{"formula": "S-doped Σ5 (001) twist grain boundary of fcc Ir", "case": "on Ir sites, solute coverage 2.71 atoms/nm²", "xc": "PBEsol with spin–orbit coupling + Landauer transport", "remark": "the same calculation in r2SCAN missed its lab check on pure metals' clean boundaries; the solute changed the boundary's structure; may not be converged", "increase in resistance-area product over the clean boundary [fΩ m²]": 0.181, "resistance-area product [fΩ m²]": 0.793, "average probability of electron reflection [%]": 60.4, "Landauer conductance divided by cross-sectional area [×10¹⁵ S/m²]": 0.7617}